r²SCAN+rVV10 run on initially bare RuAl(110), after adsorbing 8.0 O per nm², 1.00 nm² cell (remark: a rebuilt layer, which a real surface needn't reach; r2SCAN+rVV10's magnetism here may be an artefact) finished: mean Bader charge (added O bonded to 2 Al and 1 Ru) = -1.57 e, mean O-Al bond length (added O bonded to 2 Al and 1 Ru) = 1.730 Å, mean O-Ru bond length (added O bonded to 2 Al and 1 Ru) = 2.171 Å
r²SCAN+rVV10 run on initially bare Si0.5Ge0.5(100), with buckled dimers (p(2×2)), after adsorbing 9.8 Br per nm², cell area 1.23 nm² (remark: a rebuilt layer, which a real surface needn't reach; one random arrangement of the alloy) finished: mean net atomic charge (Bader) of added Br with 1 Si neighbours = -0.68 e, mean Br-Si bond distance for added Br coordinated to 1 Si = 2.220 Å
r²SCAN+rVV10 run on N-covered Al(110) at a coverage of 17.8 N atoms/nm², starting from the clean surface, cell area 0.90 nm² (remark: a rebuilt layer, which a real surface needn't reach) finished: average Bader charge of added N bonded to 4 Al, at least one of which lies more than 0.6 Å above it = -2.51 e, avg. N-Al bond length (added N bonded to 4 Al, ≥1 of them over 0.6 Å above it) = 1.895 Å
r²SCAN+rVV10 run on HBr/m-HfO2(-111) at a coverage of 10.7 HBr per nm², starting from the clean surface, cell area 1.31 nm² (remark: a rebuilt layer, which a real surface needn't reach) finished: mean net atomic charge (Bader) of added H with 1 O neighbours = 0.63 e, mean H-O bond distance for added H coordinated to 1 O = 1.002 Å